DFT results

Calculations on the reaction Ru(PhEt)(chd)* + O* → Ru(cyclo[CH2CHCHCHCHCH])(PhEt)* + OH* on Ru(10-15) (PhEt: ethylbenzene, chd: 1,3-cyclohexadiene) with RPBE//rev-vdW-DF2 (remark: this method puts whole depositions too far uphill; a bond is so stretched that an adsorbate may be little more than its pieces) yield a Δ_rE for separately adsorbed species of 0.37 eV.
With rev-vdW-DF2//r²SCAN+rVV10, we obtain for the reaction AlMe2(OiPr) → AlMe(OiPr)* + Me* (AlMe2(OiPr) = isopropoxodimethylaluminium) on clean (110) facet of Mo (1.12 nm² supercell) (remark: not checked against measurements) an adsorbed-product state energy with respect to the isolated reactants (with annealing of the surface) of -3.04 eV.